Calculated properties

- tetragonal ordered Ge0.25Si0.75 (I-42d): r2SCAN density 3.14 g cm⁻³, decomposition energy (negative if stable) 6 meV per atom, cohesive energy of the solid 4.46 eV per atom
- rhombohedral Tl2NiMnO6 (R3): r²SCAN+U density 9.18 g cm⁻³, decomposition energy (negative if stable) 38 meV per atom
- monoclinic Pb3In2S6 (C2/m): r2SCAN density 6.23 g cm⁻³, decomposition energy (negative if stable) 74 meV per atom, cohesive energy of the solid 3.46 eV per atom
- YHf3S6 (C2/m): r²SCAN+rVV10 density 6.40 g cm⁻³, decomposition energy (negative if stable) 8 meV per atom, cohesive energy of the solid 6.23 eV per atom, density of states at the Fermi energy 0.40 per eV per atom
- YAu2O4 (I41/a): r2SCAN density 10.06 g cm⁻³, decomposition energy (negative if stable) 32 meV per atom, cohesive energy of the solid 4.64 eV per atom
- rhombohedral K3NaCa(CN2)3 (R-3m): r2SCAN density 2.34 g cm⁻³, decomposition energy (negative if stable) -14 meV per atom, cohesive energy of the solid 4.84 eV per atom
- monoclinic CaTiV2O8 (P21/m): r2SCAN density 3.51 g cm⁻³, decomposition energy (negative if stable) 38 meV per atom, cohesive energy of the solid 6.14 eV per atom
- rhombohedral Cs2Rb3KTa2O8 (R3): r2SCAN density 4.58 g cm⁻³, decomposition energy (negative if stable) 32 meV per atom, cohesive energy of the solid 5.09 eV per atom
- tetragonal Zr8N7 (P4/mmm): r2SCAN density 7.11 g cm⁻³, decomposition energy (negative if stable) 18 meV per atom, cohesive energy of the solid 7.09 eV per atom, density of states at the Fermi energy 0.33 per eV per atom
- half-Heusler VCoSn: r2SCAN density 7.94 g cm⁻³, decomposition energy (negative if stable) 11 meV per atom, cohesive energy of the solid 4.31 eV per atom
- CaV2O6 (C2/m): r2SCAN density 3.10 g cm⁻³, decomposition energy (negative if stable) -11 meV per atom, cohesive energy of the solid 5.98 eV per atom
- CuHgCdInS4 (I-4): r²SCAN+rVV10 density 5.59 g cm⁻³, decomposition energy (negative if stable) 16 meV per atom, cohesive energy of the solid 3.20 eV per atom
- rhombohedral KMgBr3 (R-3): r2SCAN density 3.16 g cm⁻³, decomposition energy (negative if stable) 38 meV per atom, cohesive energy of the solid 3.11 eV per atom
- monoclinic Sr2Ir3O8 (C2/m): r2SCAN density 8.02 g cm⁻³, decomposition energy (negative if stable) 28 meV per atom, cohesive energy of the solid 5.28 eV per atom
- tetragonal BaOs2Ir2B4 (P-4): r2SCAN density 13.10 g cm⁻³, decomposition energy (negative if stable) 107 meV per atom, cohesive energy of the solid 6.71 eV per atom, density of states at the Fermi energy 0.10 per eV per atom
- tetragonal FeCo5Ga4 (P4/mmm): r2SCAN density 8.98 g cm⁻³, decomposition energy (negative if stable) 14 meV per atom, cohesive energy of the solid 4.17 eV per atom, density of states at the Fermi energy 0.26 per eV per atom
- orthorhombic Li2TiOF4 (Pnma): r²SCAN+rVV10 density 2.71 g cm⁻³, cohesive energy of the solid 5.18 eV per atom
- monoclinic Ti7O8N3 (C2/m): r2SCAN density 4.34 g cm⁻³, decomposition energy (negative if stable) 57 meV per atom, cohesive energy of the solid 6.69 eV per atom, density of states at the Fermi energy 0.24 per eV per atom
- rhombohedral AlB4P4N (R3m): r2SCAN density 2.98 g cm⁻³, decomposition energy (negative if stable) 80 meV per atom, cohesive energy of the solid 5.30 eV per atom
- cubic germanium arsenide (GeAs) (Fm-3m): PBEsol density 6.42 g cm⁻³, decomposition energy (negative if stable) 77 meV per atom, density of states at the Fermi energy 0.34 per eV per atom; vs measured: GeAs (tetragonal high-pressure phase (distorted NaCl), quenched, I4mm): density 6.1 g/cm³ (X-ray density)
- tetragonal Gd2Y2O4TeCl2 (I4/mmm): r2SCAN density 6.26 g cm⁻³, decomposition energy (negative if stable) 12 meV per atom, cohesive energy of the solid 6.27 eV per atom
- orthorhombic Mo2IrB3 (Cmcm): r²SCAN+rVV10 density 11.31 g cm⁻³, decomposition energy (negative if stable) 129 meV per atom, cohesive energy of the solid 6.75 eV per atom, density of states at the Fermi energy 0.31 per eV per atom
- trigonal Cu2CmBS4 (P3121): r2SCAN density 6.19 g cm⁻³, decomposition energy (negative if stable) 14 meV per atom, cohesive energy of the solid 4.67 eV per atom
- tetragonal Y15Bi4Mg5AsSe15 (P4/mmm): r²SCAN+rVV10 density 5.84 g cm⁻³, decomposition energy (negative if stable) 130 meV per atom, cohesive energy of the solid 4.81 eV per atom, density of states at the Fermi energy 0.34 per eV per atom
- rhombohedral TiSeS (R3m): r²SCAN+rVV10 density 4.24 g cm⁻³, decomposition energy (negative if stable) 20 meV per atom, cohesive energy of the solid 4.96 eV per atom
- rhombohedral V6ReFe3 (R-3m): r2SCAN density 8.56 g cm⁻³, decomposition energy (negative if stable) 47 meV per atom, cohesive energy of the solid 5.10 eV per atom, density of states at the Fermi energy 0.67 per eV per atom
- hexagonal Hf2HgC (P63/mmc): PBEsol density 14.04 g cm⁻³, decomposition energy (negative if stable) 18 meV per atom, density of states at the Fermi energy 0.41 per eV per atom
- β-PbO (Pbcm): r2SCAN density 9.03 g cm⁻³, decomposition energy (negative if stable) 10 meV per atom, cohesive energy of the solid 4.04 eV per atom; vs measured: density 9.64 g/cm³ (yellow, orthorhombic (massicot), 303 K, X-ray), cohesive energy 3.4134 eV per atom (yellow, 0 K)
- tetragonal AgPb2Ni2V3O12 (I41/acd): r²SCAN+U density 6.39 g cm⁻³, decomposition energy (negative if stable) 10 meV per atom
- orthorhombic MgHf2CoNi2Sb3 (Pnma): r2SCAN density 9.53 g cm⁻³, decomposition energy (negative if stable) 254 meV per atom, cohesive energy of the solid 4.42 eV per atom, density of states at the Fermi energy 0.18 per eV per atom
- alpha-PbO2-type SnO2 (Pbcn): r2SCAN density 7.03 g cm⁻³, decomposition energy (negative if stable) 17 meV per atom, cohesive energy of the solid 4.83 eV per atom; vs measured: SnO2 (cassiterite, P42/mnm): density 7 g/cm³ (synthetic); SnO2 (tetragonal, P42/mnm): cohesive energy 4.7372 eV per atom (0 K)
- Mg6Be24Se25S5 (P-4m2): r²SCAN+rVV10 density 3.81 g cm⁻³, decomposition energy (negative if stable) 40 meV per atom, cohesive energy of the solid 4.18 eV per atom